DFT results

Calculations on Pb3Sb2O8 in C2/m with DD-PBE0 yield a calculated direct band gap of 3.475 eV.
Calculations on Al5Ga2P6As in R3m with SevenNet-l3i5 (machine-learned potential) yield a G_VRH of 39.33 GPa, a VRH Young's modulus of 101.3 GPa, an elastic constant C11 of 142.7 GPa, an elastic constant C12 of 54.71 GPa, an elastic constant C13 of 42.96 GPa and an elastic constant C33 of 150.2 GPa.
Calculations on Ti2V2C3 in C2/m (-2.25% biaxial strain in the (001) plane, other dimensions held) with GFN1-xTB (tight binding) yield a strain energy per atom of 15.00 meV/atom and an average of the two in-plane principal stresses (tension taken as positive) of -12.29 GPa.
Calculations on CrIr2Zn in P4/mmm with SOGGA yield a θD from the mean sound velocity of 419.6 K.
Calculations on RhCoCdAl in F-43m with MACE-MPA-0 (machine-learned potential) yield a V/N of 15 Å³ per atom.
With WC, we obtain for ordered Ca2Si0.5Ge0.5O4 in Cmmm (remark: doubtful: it includes the strain energy of another functional's geometry) a formation enthalpy of -2.8 eV atom⁻¹.
With LDA, we obtain for Li7Al in P-1 a θD from the mean sound velocity of 492.1 K.
Calculations on In5AlP4As2 in P3m1 (ε_biax = +3% in the (11-20) plane) with HSE yield a lattice constant a of 4.245 angstrom, a length of lattice vector c of 21.07 angstrom, a density of 4.527 g/cm3, an average nearest-neighbor distance ⟨dNN⟩ of 2.553 angstrom, a shortest In–neighbor distance in the first coordination shell of 2.574 angstrom and a maximum distance from In to its first-shell neighbors of 2.692 angstrom.
With TM, we obtain for Ag5Sn2 in P-1 (ε_biax = +1.6% in the (010) plane) a density of states within about 0.2 eV of the Fermi energy of 0.320 states/eV per atom.
With EAM (force field), we obtain for Co2NiPt2 in R3m (remark: doubtful: the cell is unstable against strain in DFT) a G_VRH of 53.33 GPa, a VRH Young's modulus of 149.1 GPa, an elastic constant C11 of 361.2 GPa, an elastic constant C12 of 201.0 GPa, an elastic constant C13 of 170.4 GPa and an elastic constant C33 of 391.4 GPa.
With r²SCAN, we obtain for Sn2Te3 in R-3m a density of states within about 0.2 eV of the Fermi energy of 0.483 states/eV per atom.
Calculations on Cs2SnI6 in Fm-3m with HSE yield a calculated direct band gap of 0.962 eV.
Calculations on La3Mg4Y in P4/mmm with SevenNet-l3i5 (machine-learned potential) yield a lowest optical phonon frequency at Γ (imaginary shown as negative) of 40.86 1/cm.
With PBEsol+SOC, we obtain for Cr2WCo5 in Cmmm (remark: doubtful) a magnetization M of 0.1 μB/atom.
With HSE, we obtain for TaNb2Mo2W6 in Cm (ε_biax = -2% in the (100) plane) a density of states within about 0.4 eV of the Fermi energy of 0.354 states/eV per atom, a strain energy per atom of 21.48 meV/atom and an average of the two in-plane principal stresses (tension taken as positive) of -10.73 GPa.
With MEAM (force field), we obtain for Mn3Fe2Ni2 in Imm2 a G_VRH of 53.19 GPa, a VRH Young's modulus of 143.3 GPa, a Poisson's ratio (Voigt–Reuss–Hill average) of 0.347, a polycrystalline P-wave velocity of 5.376 km s⁻¹, a polycrystalline transverse sound velocity of 2.600 km s⁻¹ and a θD from the mean sound velocity of 381.3 K.